formula	system	theory	remark	log10 reaction rate (s⁻¹ per free site, from the gas, 1 Torr, 100 °C)	log10 reaction rate (s⁻¹ per free site, from the gas, 1 Torr, 200 °C)	log10 reaction rate (s⁻¹ per free site, from the gas, 1 Torr, 300 °C)	log10 reaction rate (s⁻¹ per free site, from the gas, 1 Torr, 400 °C)	log10(k/s⁻¹) from the adsorbed state at 100 °C	log10(k/s⁻¹) from the adsorbed state at 200 °C
SiO₂ (amorphous, OH coverage 4.1 nm⁻²)	reaction (O)2SiH(NMe2)* + H2O → (O)2SiH(OH)* + HNMe2 (co-reactant's ligand exchange; following O-H* + SiH(NMe2)3 → O-SiH(NMe2)2* + HNMe2 and then O-H* + O-SiH(NMe2)2* → (O)2SiH(NMe2)* + HNMe2; the grafted Si is bonded to two O of the surface), 1.45 nm² cell	transition-state theory on HSE06-D3(BJ)//r2SCAN+rVV10 with a ωB97M-V cluster correction	r2SCAN+rVV10 missed its lab check on barriers; one patch of a glass that a learned potential made	-2.5	-1.7	-1.2	-0.8	2.2	4.3